DFT results

The (100) surface of Sc5Ir4Si10 (P4/mbm) (ending in half a plane of ScSi2 over Ir) was studied in r2SCAN, where its direction-averaged surface stress (tensile positive) equals 1.5 N/m.